Calculated properties

We ran r²SCAN+D3(BJ)-ATM on the (100) surface of TiV2N (space group P4/nmm) (7.5 Å film) and found that its density of states within about 0.2 eV of the Fermi energy is 0.916 states/eV per atom.